crystal & symmetry & case & theory & result \\
\hline
orthorhombic (SF$_{3}$)(BF$_{4}$) (trifluorosulfonium tetrafluoroborate) & I222, No. 23 & (411) facet & r2SCAN+rVV10 & surface energy 0.07 J/m2 \\
YTa2O5N & Pna21 & - & r2SCAN meta-GGA & energy of formation -3.06 eV/atom \\
tetragonal In$_{2}$Te & P4/nmm, No. 129 & (001) facet & r2SCAN+rVV10 & surface energy 0.35 J/m2 \\
trigonal Al$_{2}$VS$_{4}$ & P$\bar{3}$m1, No. 164 & - & r2SCAN+rVV10 & volume 19.9 Å³/atom \\
trigonal Cu$_{2}$GaAl$_{2}$ & P$\bar{3}$m1, No. 164 & spin-orbit: if heavy & phonons alone in r2SCAN, at 300 K & phonon-limited resistivity at 300 K 8.75 μΩ cm; mean free path of electrons at 300 K in r2SCAN, with any correction for spin-orbit coupling 14.5 nm \\
cubic IrSbTe & P2$_{1}$3, No. 198 & temperature: 900, bands: hse06, carriers: holes, doping: 19 & perturbation theory (r2SCAN) & electronic permittivity, as AMSET was given it 17.8 \\
Mo3C2 & R-3c & - & r2SCAN meta-GGA & density 8.86 g/cm³; energy above competing phases 75 meV/atom; cohesive energy 6.49 eV/atom; states at Fermi level 0.75 per eV per atom \\
WMoTe4 & P-6m2 & - & HSE06+D3 & calculated band gap 0.92 eV \\
rhombohedral W$_{2}$Si$_{3}$As$_{3}$SeS$_{3}$ & R3, No. 146 & - & HSE06 hybrid DFT & calculated band gap 1.40 eV \\
orthorhombic SrCaZnP$_{2}$ & Cmc2$_{1}$, No. 36 & - & r2SCAN meta-GGA & bulk modulus 45 GPa \\
IrBe2Al & Fm-3m & - & DFT (PBEsol) & shear modulus 42 GPa; Young's modulus 118 GPa \\
D022 TaNi$_{3}$ & - & - & r2SCAN meta-GGA & net moment 0.00 μB/atom \\
monoclinic MgPtO$_{2}$ & C2/m, No. 12 & - & HSE06 hybrid DFT & energy of formation -1.43 eV/atom \\
monoclinic Mn$_{2}$Fe$_{3}$Al$_{3}$ & C2/m, No. 12 & - & phonons alone in PBEsol, with the spins held in order, at 300 K & phonon-limited resistivity at 300 K 35.11 μΩ cm; phonon-limited mean free path of electrons at 300 K 5.4 nm \\
Sr2ZnReO6 & I4/m & - & r2SCAN meta-GGA & energy of formation -2.41 eV/atom \\
CaLa4N4 & I4/m & - & Meep, on r2SCAN & wire-grid extinction ratio at 365 nm 13.8 dB; wire-grid transmittance at 365 nm 70 % \\
tetragonal LiMg$_{2}$AlS$_{4}$ & I$\bar{4}$, No. 82 & temperature: 300 & Boltzmann equation in r2SCAN & mean lattice thermal conductivity in r2SCAN at 300 K 18.1 W/(m K); lattice thermal conductivity in its worst direction at 300 K by the Boltzmann equation in r2SCAN 16.12 W/(m K); ratio of the best direction's lattice thermal conductivity to the worst's at 300 K by the Boltzmann equation in r2SCAN 1.18; mean width of the phonons, as a share of their frequency, at 300 K by the Boltzmann equation in r2SCAN 0.72 %; share of the lattice thermal conductivity that is tunnelling between modes at 300 K by the Boltzmann equation in r2SCAN 0.66 % \\
orthorhombic CaSc$_{3}$O$_{5}$ & Cmcm, No. 63 & - & r2SCAN meta-GGA & density 4.00 g/cm³; energy above competing phases 18 meV/atom; cohesive energy 6.72 eV/atom; states at Fermi level 0.22 per eV per atom \\
orthorhombic MgAgGa & Pnma, No. 62 & (100) facet & r2SCAN meta-GGA & work function 3.81 eV \\
rhombohedral Zr$_{4}$C$_{2}$SF$_{2}$ & R3m, No. 160 & - & r2SCAN meta-GGA & volume 14.4 Å³/atom \\
orthorhombic WRe$_{8}$Ir & Amm2, No. 38 & - & r2SCAN meta-GGA & bulk modulus 379 GPa \\
trigonal Ni$_{2}$Cr$_{2}$Ti$_{2}$O$_{9}$ & P$\bar{3}$c1, No. 165 & temperature: 300 & r2SCAN+U & share of the heat-carrying phonons' scattering that is by four-phonon collisions at 300 K by the Boltzmann equation in r2SCAN+U 7.7 %; free path beyond which half of the heat is carried at 300 K by the Boltzmann equation in r2SCAN+U 72.3 nm \\
tetragonal LiGaO$_{2}$ (lithium gallate) & I$\bar{4}$2d, No. 122 & - & r2SCAN meta-GGA & energy of formation -2.20 eV/atom \\
BeCo2O4 & Fd-3m & temperature: 300 & Boltzmann equation in r2SCAN+U & mean lattice thermal conductivity in r2SCAN+U at 300 K 78.5 W/(m K); lattice thermal conductivity in its worst direction at 300 K by the Boltzmann equation in r2SCAN+U 78.52 W/(m K); ratio of the best direction's lattice thermal conductivity to the worst's at 300 K by the Boltzmann equation in r2SCAN+U 1.00; mean width of the phonons, as a share of their frequency, at 300 K by the Boltzmann equation in r2SCAN+U 0.22 %; share of the lattice thermal conductivity that is tunnelling between modes at 300 K by the Boltzmann equation in r2SCAN+U 0.50 % \\